Calculated properties

ordered Ba0.5Ca0.5Sr2InO (I4/mmm, no. 139) was studied in MACE-MPA-0 (machine-learned potential) (remark: doubtful: the cell and its end members may not have kept one structure), where its mixing energy relative to BaSr2InO and CaSr2InO in the P4/mmm structure equals 10.17 meV atom⁻¹.